Task: estimate the r2SCAN meta-GGA result for Cl solute at the Σ7(21-30)[0001] STGB in hcp Ru (substitutional at the most open Ru site, one solute per 0.61 nm²) (remark: this method missed its lab check).
Answer: segregation energy from a substitutional site in bulk Ru (negative if bound) -2.07 eV